Simulation summary

With PET-OMat-S (machine-learned potential), we obtain for rutile SnO2 in P42/mnm (-3% biaxial strain in the (001) plane) a lowest ω_opt(Γ) (< 0 if imaginary) of 58.18 cm-1.

Calculations on IrCuAl6 in P-6m2 (pressurized to 2.5 GPa) with DFT (r2SCAN) yield a V/N of 14.9 A^3/atom.

Calculations on AgCuS in Cmcm (-3.6% biaxial strain in the (010) plane) with DFT (PBE) yield a lowest ω_opt(Γ) (< 0 if imaginary) of 37.47 cm-1.

With r2SCAN+rVV10, we obtain for NbTiSiGe in Pm a density of states N(E) averaged over approximately EF ± 0.2 eV of 0.513 states/eV per atom.

With DFT (r2SCAN), we obtain for LaSi2TaO8 in I-4m2 a V/N of 11.8 A^3/atom.

With PET-MAD-S 1.6 (machine-learned potential), we obtain for Al2TaNbO8 in Cm ((001)-plane biaxial strain: +2.4%) a strain energy of 15.51 meV atom⁻¹ and an average of the two in-plane principal stresses (tension taken as positive) of 8.472 GPa.

With GW (G0W0 from LDA), we obtain for rhombohedral CsGeCl3 (+0.75% uniaxial deformation along [1-100]) a calculated electronic band gap of 3.74 eV.

With DFT (r2SCAN), we obtain for Zr2N2O in Cc a calculated electronic band gap of 2.41 eV.

Calculations on LuPb2AsO6 in P4/mmm (at 10 GPa) with DFT (r2SCAN) yield a lattice constant a of 4.075 angstrom, a length of lattice vector c of 7.671 angstrom, a crystal density of 9.910 g/cm3, a mean nearest-neighbour distance of 2.078 angstrom, a shortest O–neighbor distance in the first coordination shell of 1.690 angstrom and a distance from oxygen to the furthest atom in its first coordination sphere of 2.038 angstrom.

With PET-OMat-S (machine-learned potential), we obtain for a 2D form of GeSb2Se2Te2 a lowest ω_opt(Γ) (< 0 if imaginary) of 25.86 cm-1.

Calculations on Mn2IrCoGe2 in P-6m2 with AM05 yield a density of states N(E) averaged over approximately EF ± 0.2 eV of 0.721 states/eV per atom, a spin polarization near the Fermi level of -9.95 % and a maximum atom-resolved spin moment of 2.775 Bohr magnetons.

With MACE-MPA-0 (machine-learned potential), we obtain for vacancy-ordered double perovskite Cs2SnI6 a Voigt–Reuss–Hill shear modulus of 3.32 GPa, a VRH Young's modulus of 8.88 GPa, a C11 of 11.89 GPa, a C12 of 7.68 GPa, a C44 of 4.51 GPa and a ν (Hill average) of 0.337.

With DFT (PBE), we obtain for a 2D form of MoW3Te8 a CBM depth below vacuum of 3.52 eV.

Calculations on scheelite SrWO4 in I41/a with SCAN yield a V/N of 14.6 A^3/atom.

With DFT (PBE), we obtain for ZrSiC2 in P3m1 (+2% uniaxial deformation along [1-100]) (remark: doubtful) an average ε∞ of 15.82 and an isotropically averaged refractive index n(λ → ∞) of 3.977.

With DFT (PBEsol), we obtain for YSc4In3N8 in Pm a calculated electronic band gap of 1.13 eV.

With DFT (PBEsol), we obtain for ZnP4 in P41212 (+2.4% uniaxial deformation along [100]) a calculated minimum direct energy gap of 0.811 eV.

Calculations on cubic TiS2 in Fd-3m (at 4 GPa) with GFN1-xTB (tight binding) (remark: without LO-TO splitting) yield a maximum zone-center phonon frequency (no LO-TO splitting) of 366 cm-1.

With r2SCAN+D3(BJ), we obtain for WZrS3Se in P3m1 (+1.2% biaxial strain in the (0001) plane) a calculated electronic band gap of 0.00 eV.

With DFT (PBE), we obtain for Mn2Ir5AlB2 in P4/mbm a V/N of 12.9 A^3/atom.

With DFT (r2SCAN), we obtain for cubic double perovskite Cs2NaBiI6 ((111)-plane biaxial strain: +1.5%) a strain energy of 1.283 meV atom⁻¹ and an average of the two in-plane principal stresses (tension taken as positive) of 0.301 GPa.

Calculations on In3GaSe3S in P3m1 (-2% biaxial strain in the (0001) plane) with r2SCAN+D3(BJ) yield a lattice constant a of 3.834 angstrom, a length of lattice vector c of 16.83 angstrom, a crystal density of 5.295 g/cm3, a mean nearest-neighbour distance of 2.550 angstrom, a shortest In–neighbor distance in the first coordination shell of 2.512 angstrom and a distance from indium to the furthest atom in its first coordination sphere of 2.782 angstrom.

Calculations on Ti9MnO20 in C2/m with DFT (r2SCAN) yield a net spin moment of 0.10 μ_B/atom.

Calculations on HfGe2SiO8 in Pmmm with hybrid DFT (HSE06) yield a calculated electronic band gap of 3.12 eV.